1. freestanding (201)-oriented antipolar Pbca Hf0.5Zr0.5O2 thin film with a thickness of 5 cation layers, indices in the a, b, c = 10.0, 5.2, 5.1 Å setting, Hf/Zr alternating plane by plane, adsorbate-free: r2SCAN+rVV10 (remark: not checked against measurements; it may have no barrier to the lower form; only metastable) average M–O_2c bond length at the lower-vacuum-level surface 2.05 Å, Bader charge averaged over O sites bound to 2 cations on the face of lower vacuum level -1.32 e, average M–O_3c bond length at the lower-vacuum-level surface 2.13 Å, Bader charge averaged over O sites bound to 3 cations on the face of lower vacuum level -1.31 e